DFT results

With hybrid DFT (HSE06), we obtain for Bi4 O9 Sr3 [P2_1/m] a calculated least direct gap of 3.31 eV.

With DFT (r2SCAN), we obtain for Al1 Mg1 N3 Zn2 [R3m] a net moment of 0.0 μB per atom.

With r²SCAN+rVV10, we obtain for the (01-13) face of I2 Y1 [P-3m1] a work function of 3.3 eV.

Calculations on As4 Ga1 In3 Te3 Zn3 [R3] with r²SCAN+rVV10 yield a bulk modulus of 57 GPa.

With DFT (r2SCAN), we obtain for FeIr8 [I4/mmm] a largest atomic moment of 3.07 μB, a magnetisation of 0.17 T, a size of the spin polarisation at Fermi level of 17 % and a lead of parallel spins over the best other order of 103 meV per magnetic atom.

Calculations on the point defect F_O in Bi1 Na3 O3 [I-43m] with the study of a defect in HSE06 (with r²SCAN's lattice and size correction) yield a dopant donor level below the conduction-band bottom, by HSE06 of 1.98 eV, a defect's acceptor level by HSE06, above the valence-band top of 3.06 eV and a defect's deepest level by HSE06, from the nearer band edge of 1.98 eV.

Calculations on Gd3 O6 Y1 [R-3] with DFT (r2SCAN) yield a net moment of 0.0 μB per atom.

With DFT (r2SCAN), we obtain for Ni5 Zn8 [I-43m] a volume of 12 Å³ per atom.

With DFT (r2SCAN), we obtain for Ge2 N3 Nb2 Ti2 [P-3m1] a calculated band gap of 0.0 eV.

Calculations on Bi3 Zr5 [P6_3/mcm] (face: (0 0 1)) with a learned potential, on slabs that it relaxed and DFT didn't yield a mean surface energy of the equilibrium shape, from slabs that a learned potential relaxed and DFT didn't of 1.21 J/m², a share of the equilibrium shape on its main form of face, from slabs that a learned potential relaxed and DFT didn't of 28 %, a flatness of the equilibrium shape, from slabs that a learned potential relaxed and DFT didn't of 1.09, an elongation of the equilibrium shape, from slabs that a learned potential relaxed and DFT didn't of 1, a sphericity of the equilibrium shape, from slabs that a learned potential relaxed and DFT didn't of 0.97 and a share of the equilibrium shape on {001}, from slabs that a learned potential relaxed and DFT didn't of 1 %.

With DD-r²SCANH with spin-orbit coupling, we obtain for ordered AgAlTe0.5S1.5 [C2] a calculated band gap of 3.0 eV.

Calculations on the (010) surface of Si33C31 [Pm] with DFT (r2SCAN) yield a surface energy of 2.5 J/m².

With hybrid DFT (HSE06), we obtain for CdSiF6 [R-3] a calculated band gap of 7.5 eV.

Calculations on the (40-3) face of La1 O6 Ta2 [C2/m] with r²SCAN+rVV10 yield a work function of 2.7 eV.

With DFT (r2SCAN), we obtain for Ga2 Ge1 Li2 Ni2 [R3m] a net moment of 0.0 μB per atom.

When WO3 (P21/c) is measured, the band gap is 2.6 eV (bulk). Calculations on γ-tungsten trioxide with DD-r²SCANH with spin-orbit coupling yield a calculated band gap of 3.4 eV.